Simulation summary

Diffusion of interstitial sodium in NbB2 (P6/mmm) was studied in r2SCAN meta-GGA (remark: not checked against measurements; the ideal crystal is unstable in this method), where its migration barrier within the (001) plane equals 0.85 eV, its barrier to long-range 3D migration equals 1.54 eV, its highest saddle-point energy along the Na diffusion path relative to bulk Na equals 12.29 eV, its true interstitial energy above the ground-state configuration on a host lattice site equals 0.49 eV and its direct interstitial hopping barrier (no intermediate substitutional configuration) equals 0.36 eV.

diffusion of the Si vacancy along the coincidence interface of B20 CoSi(001) with Ta-terminated WC-type TaN(0001) (surface cell ratio 8:21, misorientation 0°, ε1 = -0.5% and ε2 = -1.5% in TaN) was studied in DFT (PBEsol) (remark: the same calculation in r2SCAN missed its lab check; an idealized interface; not relaxed in its magnetic state; the interface was relaxed in a higher electronic state), where its migration activation energy Ea,m parallel to [100] equals 2.21 eV, its migration activation energy Ea,m parallel to [010] equals 2.21 eV, its lowest-direction migration energy relative to bulk equals 1.18 eV and its migration barrier in the easiest direction minus the bulk's, plus the segregation energy equals -0.51 eV.

Within optB86b-vdW on r2SCAN geometries, iridium diffusing by the vacancy mechanism in Al3Ni2 (P-3m1) (substitutional on the Al site, paired with V_Al) (remark: not checked against measurements; activation energies built on it missed their lab check) is found to have a migration barrier within the (001) plane of 1.48 eV, an upper bound on the 3D migration barrier of 1.84 eV and a highest saddle-point energy for solute jumps, relative to the most stable solute–vacancy pair of 1.48 eV.

Mn migration by the vacancy mechanism in RuTi (Pm-3m) (on Ru's site, paired with a vacancy of Ru) was studied in r2SCAN meta-GGA (remark: not checked against measurements; an upper bound; activation energies built on it missed their lab check), where its barrier to long-range 3D migration equals 4.20 eV and its highest saddle-point energy for solute jumps, relative to the most stable solute–vacancy pair equals 2.81 eV.

Within RPBE, diffusion of the pair of substitutional Mo and a vacancy on Si sites in bulk C54 TiSi2 (remark: not checked against measurements) is found to have a migration energy of 1.11 eV.

Diffusion of interstitial indium in zinc-blende AlAs (path: the lowest for long-range travel, charge +1) was studied in HSE06 hybrid DFT (remark: not checked against measurements), where its migration barrier equals 0.60 eV.

Au migration by the vacancy mechanism in RuSi (Pm-3m) (on Ru's site, paired with a vacancy of Ru) was studied in r2SCAN meta-GGA (remark: not checked against measurements; an upper bound; activation energies built on it missed their lab check), where its barrier to long-range 3D migration equals 3.98 eV and its highest saddle-point energy for solute jumps, relative to the most stable solute–vacancy pair equals 2.05 eV.

Within PBEsol on r2SCAN geometries, scandium diffusing by the vacancy mechanism in AlIr (Pm-3m) (substitutional on the Ir site, paired with V_Ir) (remark: not checked against measurements; an upper bound; activation energies built on it missed their lab check) is found to have a barrier to long-range 3D migration of 4.87 eV and a highest saddle-point energy for solute jumps, relative to the most stable solute–vacancy pair of 1.79 eV.

Within PBEsol on r2SCAN geometries, platinum diffusing by the vacancy mechanism in Ta2C (P-3m1) (substitutional on the Ta site, paired with V_Ta) (remark: not checked against measurements; activation energies built on it missed their lab check) is found to have a migration barrier within the (001) plane of 2.92 eV, an upper bound on the 3D migration barrier of 5.65 eV and a highest saddle-point energy for solute jumps, relative to the most stable solute–vacancy pair of 2.02 eV.

Diffusion of interstitial nickel in NbC (Fm-3m) was studied in optB86b-vdW on r2SCAN geometries (remark: not checked against measurements), where its barrier to long-range 3D migration equals 2.48 eV and its highest saddle-point energy along the Ni diffusion path relative to bulk Ni equals 6.34 eV.

in-plane migration of the substitutional Ru plus Al-site vacancy pair along the Σ3 (112)[1-10] symmetric tilt boundary of RhAl with the CsCl structure was studied in DFT (PBEsol) (remark: not checked against measurements; the defect's lowest form includes an antisite, and might come apart; a path might leave an antisite behind), where its migration activation energy Ea,m parallel to [1-10] equals 2.57 eV.

Within DFT (PBEsol), N migration by the interstitial mechanism in theta-Al2O3 (C2/m) (path: the lowest for long-range travel along one line, charge -1) (remark: not checked against measurements) is found to have a migration barrier of 0.91 eV, a pressure derivative of the migration barrier, dE_m/dP of -1.8 Å^3, a strain derivative of the migration barrier for biaxial strain in the (001) plane (tensile positive) of 80 meV/% and a strain derivative of the migration barrier for uniaxial stress along [100] (tensile strain positive) of 57 meV/%.

diffusion of the interstitial O along the coincidence interface of C54 TiSi2(001) with bcc Ta(110) (matched at 6:15 surface cells, rotated by 10.7°, Ta strained by 1.6% and 0.2%, with a the shortest axis and c the longest) was studied in r2SCAN meta-GGA (remark: this method missed its lab check; an idealized interface; the defect probably lies lower away from the interface), where its migration activation energy Ea,m parallel to [110] equals 1.97 eV, its migration barrier in the plane, perpendicular to [110] equals 1.97 eV, its lowest-direction migration energy relative to bulk equals 1.51 eV and its migration barrier in the easiest direction minus the bulk's, plus the segregation energy equals -1.31 eV.

Bismuth diffusing by the vacancy mechanism in NiSi (Pnma) (Si-substitutional, in a pair with V_Si, axes chosen so that c > a > b) was studied in r2SCAN meta-GGA (remark: not checked against measurements; activation energies built on it missed their lab check), where its energy barrier for migration parallel to [010] equals 1.48 eV, its upper bound on the 3D migration barrier equals 1.95 eV and its highest saddle-point energy for solute jumps, relative to the most stable solute–vacancy pair equals 0.58 eV.

Within optB86b-vdW on r2SCAN geometries, diffusion of interstitial gold in TaN (P-62m) (remark: not checked against measurements) is found to have an energy barrier for migration parallel to [001] of 3.18 eV, an upper bound on the 3D migration barrier of 3.60 eV, a true interstitial energy above the ground-state configuration on a host lattice site of 0.74 eV and a direct interstitial hopping barrier (no intermediate substitutional configuration) of 2.86 eV.

Diffusion of interstitial rhenium in NbSi2 (P6222) was studied in optB86b-vdW on r2SCAN geometries (remark: not checked against measurements), where its barrier to long-range 3D migration equals 1.41 eV and its highest saddle-point energy along the Re diffusion path relative to bulk Re equals 5.22 eV.

Migration of the Se_P–V_P pair in cubic GaP (path: the lowest for long-range travel, charge -2) was studied in DFT (PBEsol) (remark: not checked against measurements), where its migration barrier equals 2.54 eV.

Fe migration by the vacancy mechanism in HfC (Fm-3m) (on C's site, paired with a vacancy of C) was studied in PBEsol on r2SCAN geometries (remark: not checked against measurements; activation energies built on it missed their lab check), where its barrier to long-range 3D migration equals 2.26 eV and its highest saddle-point energy for solute jumps, relative to the most stable solute–vacancy pair equals 0.26 eV.

Within RPBE on r2SCAN geometries, Cd migration by the vacancy mechanism in MoP (P-6m2) (on P's site, paired with a vacancy of P) (remark: not checked against measurements; activation energies built on it missed their lab check) is found to have a migration barrier within the (001) plane of 1.71 eV, an upper bound on the 3D migration barrier of 4.08 eV and a highest saddle-point energy for solute jumps, relative to the most stable solute–vacancy pair of 1.63 eV.

Within RPBE on r2SCAN geometries, gallium diffusing by the vacancy mechanism in AlTi2C (P63/mmc) (substitutional on the Al site, paired with V_Al) (remark: not checked against measurements; activation energies built on it missed their lab check) is found to have a migration barrier within the (001) plane of 0.82 eV and a highest saddle-point energy for solute jumps, relative to the most stable solute–vacancy pair of 0.65 eV.

Within r2SCAN meta-GGA, Sb migration by the interstitial mechanism in TaC (Fm-3m) (remark: not checked against measurements) is found to have a barrier to long-range 3D migration of 4.29 eV, a highest saddle-point energy along the Sb diffusion path relative to bulk Sb of 17.65 eV, a true interstitial energy above the ground-state configuration on a host lattice site of 3.17 eV and a direct interstitial hopping barrier (no intermediate substitutional configuration) of 1.23 eV.

Within PBEsol on r2SCAN geometries, bismuth diffusing by the vacancy mechanism in MoN (Pnma) (on the Mo site, paired with a V_Mo, axes b < c < a) (remark: not checked against measurements; the perfect host can distort, which makes this less sure; a structure wasn't relaxed in its final electronic state; activation energies built on it missed their lab check) is found to have an energy barrier for migration parallel to [010] of 3.38 eV, an upper bound on the 3D migration barrier of 3.86 eV and a highest saddle-point energy for solute jumps, relative to the most stable solute–vacancy pair of 0.47 eV.

diffusion of the pair of substitutional C and a vacancy on Si sites along the (103)[010] symmetric tilt grain boundary in C11b WSi2 was studied in RPBE (remark: not checked against measurements), where its migration activation energy Ea,m parallel to [010] equals 2.00 eV, its migration activation energy Ea,m parallel to [-301] equals 3.13 eV, its lowest-direction migration energy relative to bulk equals 0.22 eV and its migration barrier in the easiest direction minus the bulk's, plus the segregation energy equals -2.10 eV.

interstitial F diffusion along the Σ5 (310)[001] symmetric tilt boundary of CsCl-type RuAl was studied in r2SCAN meta-GGA (remark: not checked against measurements), where its migration activation energy Ea,m parallel to [001] equals 0.29 eV, its migration activation energy Ea,m parallel to [1-30] equals 2.57 eV, its lowest-direction migration energy relative to bulk equals 0.17 eV and its migration barrier in the easiest direction minus the bulk's, plus the segregation energy equals -2.45 eV.

Germanium diffusing by the vacancy mechanism in HfN (Fm-3m) (substitutional on the Hf site, paired with V_Hf) was studied in PBEsol on r2SCAN geometries (remark: not checked against measurements; activation energies built on it missed their lab check), where its barrier to long-range 3D migration equals 3.42 eV and its highest saddle-point energy for solute jumps, relative to the most stable solute–vacancy pair equals 1.14 eV.

Within RPBE on r2SCAN geometries, lithium diffusing by the vacancy mechanism in Ag (Fm-3m) (substitutional on the Ag site, paired with V_Ag) (remark: not checked against measurements) is found to have a barrier to long-range 3D migration of 0.54 eV, a highest saddle-point energy for solute jumps, relative to the most stable solute–vacancy pair of 0.31 eV and a vacancy–solute binding energy, positive for attraction of 0.00 eV.

diffusion of the pair of substitutional P and a vacancy on Cu sites along the Σ5 (310)[001] symmetric tilt grain boundary in θ-CuAl2 was studied in DFT (PBEsol) (remark: not checked against measurements; a lower path may exist), where its migration activation energy Ea,m parallel to [001] equals 1.34 eV.

Within DFT (PBEsol), vacancy-mediated vanadium diffusion on the titanium sublattice in rock-salt TiN (path: the lowest for long-range travel) (remark: not checked against measurements) is found to have a migration barrier of 3.68 eV.

Diffusion of interstitial osmium in TiSi (Pnma) (a > c > b) was studied in RPBE on r2SCAN geometries (remark: not checked against measurements), where its energy barrier for migration parallel to [010] equals 1.39 eV, its barrier to long-range 3D migration equals 1.60 eV and its highest saddle-point energy along the Os diffusion path relative to bulk Os equals 5.36 eV.